Computed values

Task: estimate the r2SCAN+rVV10 result for rhombohedral RbYS<sub>2</sub>(0001) covered by PbFCl-type neodymium oxychloride (001).
Answer: interface separation energy 0.15 J/m^2, minimum distance across the interface d<sub>min</sub> 3.51 Å and interface dipole barrier 0.48 eV

Q: What does r2SCAN+rVV10 with HSE06 band edges give for cubic gallium nitride (110) on orthorhombic barium titanate (010)?
A: The band offset VBM(GaN) − VBM(BaTiO<sub>3</sub>) is 1.69 eV and the band offset CBM(GaN) − CBM(BaTiO<sub>3</sub>) is 1.18 eV.

Task: estimate the r2SCAN+rVV10 result for rhombohedral KSmS<sub>2</sub>(10-14) covered by orthorhombic nickel monosilicide (111).
Answer: minimum distance across the interface d<sub>min</sub> 2.17 Å and interface dipole barrier 0.98 eV

Q: What does r2SCAN+rVV10 give for P4/mmm PdHg(101) on P-421m AgYTe2(100) (remark: this method failed a lab check: work of separation)?
A: The interface separation energy is 0.94 J/m^2.

Task: estimate the r2SCAN result for MnSi<sub>3</sub> on top of a-HfO<sub>2</sub> (remark: a learned potential made the glass).
Answer: vacuum work function of the separated metal slab 4.714 eV and unrelaxed interfacial separation energy per unit area 1.767 J/m^2

Task: estimate the r2SCAN with HSE06 band edges result for the CaMg<sub>2</sub>/gallium nitride (0001) interface (remark: this method failed its lab check).
Answer: n-SBH 0.74 eV and p-SBH 2.42 eV

Q: What does r2SCAN give for crystalline RhW on top of a-HfO<sub>2</sub>, interfacial oxygen 7 nm⁻² (remark: a learned potential made the glass; this method failed its lab check)?
A: The effective work function of the metal on the dielectric is 5.333 eV.

Q: What does r2SCAN+rVV10 with HSE06 band edges give for Pmc21 AlGaN2(010) [wurtzite (10-10)] on I-42d SiO2(001)?
A: The band offset VBM(AlGaN<sub>2</sub>) − VBM(SiO<sub>2</sub>) is 2.37 eV and the band offset CBM(AlGaN<sub>2</sub>) − CBM(SiO<sub>2</sub>) is -1.07 eV.

Q: What does r2SCAN+rVV10 with HSE06 band edges give for hexagonal molybdenum diselenide (0001) on monoclinic AlGa<sub>3</sub>N<sub>4</sub>(010) [wurtzite (11-20)]?
A: The band offset VBM(MoSe<sub>2</sub>) − VBM(AlGa<sub>3</sub>N<sub>4</sub>) is 0.97 eV and the band offset CBM(MoSe<sub>2</sub>) − CBM(AlGa<sub>3</sub>N<sub>4</sub>) is -1.36 eV.

Task: estimate the r2SCAN+rVV10 with HSE06 band edges result for an orthorhombic ditungsten carbide (010) contact on monoclinic tantalum pentoxide (110) (remark: this method failed a lab check: a barrier's change between two metals on one substrate).
Answer: n-SBH 0.73 eV and p-SBH 3.95 eV

Task: estimate the r2SCAN+rVV10 result for rock-salt magnesium oxide (100) covered by fcc platinum(100) (remark: this method failed a lab check: work of separation).
Answer: interface separation energy 1.09 J/m^2

Q: What does r2SCAN+rVV10 with HSE06 band edges give for β-gallia-type gallium oxide (100) with a CuPd(110) overlayer?
A: The n-SBH is 0.81 eV.

Q: What does r2SCAN+rVV10 give for monoclinic hafnium oxide (11-1) covered by monoclinic tantalum diantimonide (001) (remark: this method failed a lab check: work of separation)?
A: The interface separation energy is 1.53 J/m^2.

Task: estimate the r2SCAN result for the Pt<sub>3</sub>Ga/aluminum nitride (000-1) interface.
Answer: interfacial energy γ 1.52 J/m^2

Q: What does r2SCAN+rVV10 give for tin dioxide (101) with a molybdenum(110) overlayer (remark: the interface didn't stay intact)?
A: The interfacial spacing d is 1.06 Å.

Task: estimate the r2SCAN+rVV10 result for SrB<sub>2</sub>Se<sub>6</sub> (2L) (remark: this method failed a lab check: work of separation).
Answer: separation work 0.435 J/m^2

Q: What does r2SCAN+rVV10 give for Ni(001) on KCl(001) (rock salt structure) (remark: this method failed a lab check: a work of adhesion's change between two substrates)?
A: The work of interfacial separation per unit area is 0.50 J/m^2, the W<sub>ad</sub> (capped at 2γ_metal) is 0.50 J/m^2 and the contact angle θ is 146 deg.

Q: What does r2SCAN+rVV10 with HSE06 band edges give for single-layer tungsten disulfide contacted by tantalum(110) (remark: this method failed a lab check: a barrier's change between two contacts, against spectra)?
A: The n-SBH is 0.828 eV and the p-SBH is 1.239 eV.

Task: estimate the r2SCAN with HSE06 band edges result for the dihafnium silicide/silicon(100) interface, with Pt segregated at the interface (remark: this method failed its lab check).
Answer: n-SBH 0.46 eV and p-SBH 0.66 eV

Task: estimate the HSE06 result for F interstitial at the C54-TiSi<sub>2</sub>(010)/Si(001) interface (2D concentration of 1.35×10¹⁴ atoms per cm²) (remark: another sort of site lies lower; an idealized interface; the same calculation in r2SCAN failed its lab check).
Answer: electron Schottky barrier height shift, doped minus undoped -0.10 eV

Task: estimate the r2SCAN+rVV10 with HSE06 band edges result for beryllium oxide (11−20) with a CuZn(110) overlayer.
Answer: n-SBH 5.30 eV

Task: estimate the r2SCAN with HSE06 band edges result for crystalline Ta<sub>3</sub>AlN<sub>4</sub> on top of a-HfO<sub>2</sub>, interfacial oxygen 2 nm⁻² (remark: a learned potential made the glass; doubtful).
Answer: p-SBH 3.729 eV

Task: estimate the r2SCAN+rVV10 with HSE06 band edges result for tetragonal strontium hydride bromide (001) on MoSi2-type OsAl<sub>2</sub>(001).
Answer: band offset VBM(SrHBr) − VBM(OsAl<sub>2</sub>) -2.97 eV and band offset CBM(SrHBr) − CBM(OsAl<sub>2</sub>) 0.77 eV

Q: What does r2SCAN with HSE06 band edges give for the LaCu<sub>2</sub>/silicon(111) interface (remark: this method failed its lab check)?
A: The n-SBH is 0.43 eV and the p-SBH is 0.69 eV.

Q: What does HSE06 + spin-orbit coupling give for the AlGaN (Al fraction 0.125)–In<sub>0.0625</sub>Al<sub>0.75</sub>Ga<sub>0.1875</sub>N heterointerface (substrate: GaN(10−10))?
A: The band offset CBM(In<sub>0.0625</sub>Al<sub>0.75</sub>Ga<sub>0.1875</sub>N) − CBM(Al<sub>0.125</sub>Ga<sub>0.875</sub>N) is 0.459 eV, the theoretical energy gap of Al<sub>0.125</sub>Ga<sub>0.875</sub>N is 3.418 eV and the theoretical energy gap of In<sub>0.0625</sub>Al<sub>0.75</sub>Ga<sub>0.1875</sub>N is 4.212 eV.

Task: estimate the r2SCAN result for the PdGa<sub>5</sub>/zinc oxide (0001) interface.
Answer: interfacial energy γ 0.37 J/m^2

Task: estimate the r2SCAN+rVV10 result for orthorhombic yttrium orthoaluminate (110) covered by hexagonal boron nitride (0001).
Answer: interface separation energy 0.39 J/m^2, minimum distance across the interface d<sub>min</sub> 2.67 Å and interface dipole barrier -0.28 eV

Task: estimate the r2SCAN+rVV10 result for trigonal V<sub>6</sub>C<sub>5</sub>(0001) covered by hexagonal Y<sub>5</sub>Ge<sub>3</sub>(0001).
Answer: interface separation energy 3.39 J/m^2, minimum distance across the interface d<sub>min</sub> 1.94 Å and Φ(Y<sub>5</sub>Ge<sub>3</sub>) − Φ(V<sub>6</sub>C<sub>5</sub>) -1.65 eV

Q: What does r2SCAN with HSE06 band edges give for WSi2 on GaN(0001) (remark: this method failed its lab check)?
A: The n-SBH is 1.50 eV and the p-SBH is 1.65 eV.

Q: What does r2SCAN+rVV10 give for rhombohedral antimony telluride (0001) covered by cubic cadmium sulfide (111)A?
A: The interface separation energy is 0.37 J/m^2, the minimum distance across the interface d<sub>min</sub> is 3.14 Å and the interface dipole barrier is 0.50 eV.

Q: What does r2SCAN+rVV10 with HSE06 band edges give for monoclinic gallium oxide (100) on tetragonal AlInAs<sub>2</sub>(001) [zincblende (100)]?
A: The band offset VBM(Ga<sub>2</sub>O<sub>3</sub>) − VBM(AlInAs<sub>2</sub>) is -3.43 eV and the band offset CBM(Ga<sub>2</sub>O<sub>3</sub>) − CBM(AlInAs<sub>2</sub>) is -0.66 eV.

Q: What does r2SCAN+rVV10 with HSE06 band edges give for silica(001) [P4<sub>1</sub>2<sub>1</sub>2] on α-ThSiO<sub>4</sub>(110)?
A: The band offset VBM(SiO<sub>2</sub>) − VBM(ThSiO<sub>4</sub>) is -0.55 eV and the band offset CBM(SiO<sub>2</sub>) − CBM(ThSiO<sub>4</sub>) is 0.20 eV.